Simulation summary

BaCaBiBr (R-3m), neutral Br vacancy, 32-atom cell, from the pure elements by r²SCAN => E_f 4.4 eV
tetragonal CSi5 (P-4m2), neutral V_Si (site 2 of 6), C-rich environment, 48 atoms per supercell by r²SCAN (remark: doubtful) => E_f 2.6 eV
orthorhombic Ag2InSr5 (Fmmm), neutral V_Sr (4-fold site), vs. pure elements, 32 atoms/cell by MS-PBEl (remark: doubtful: it includes the strain energy of another functional's geometry) => E_f 0.7 eV
Rb2VBr6 (Fm-3m), neutral He interstitial, 36-atom cell, from the pure elements by GGA-PBEsol => E_f 0.3 eV
hexagonal Ge3RuSr (P63/mmc), neutral V_Ge, vs. pure elements, 30 atoms/cell by PET-OMAD-S (machine-learned potential) => E_f 1.4 eV
TaNiTe2 (Pmna), neutral Ta interstitial, 32-atom cell, from the pure elements by r2SCAN+rVV10 => E_f 2.3 eV
tetragonal Cd3S4Se2Zn3 (P-4m2), neutral V_S (site 2 of 2), vs. pure elements, 24 atoms/cell by HSE (remark: doubtful: it includes the strain energy of another functional's geometry) => E_f 3.0 eV
monoclinic Mo8NbSi6V (C2), neutral Nb_Mo, vs. pure elements, 32 atoms/cell by PET-OMat-S (machine-learned potential) => E_f -0.4 eV
Hf5IrNi2 (Fmmm), neutral B interstitial, 32-atom cell, from the pure elements by HSE (remark: doubtful: it includes the strain energy of another functional's geometry) => E_f 0.0 eV
cubic Cu6O8Y (Fm-3m), neutral V_O, vs. pure elements, 60 atoms/cell by r²SCAN => E_f 2.4 eV
HfTa4Nb2C7 (C2/m), neutral C vacancy (next to 2 Hf, 1 Nb and 3 Ta), 28-atom cell, from the pure elements by HSE (remark: doubtful: it includes the strain energy of another functional's geometry) => E_f 0.8 eV
monoclinic Al3GaIn2P6 (C2), neutral V_P (next to 2 Al and 2 In), vs. pure elements, 36 atoms/cell by r2SCAN+D3(BJ)-ATM => E_f 3.3 eV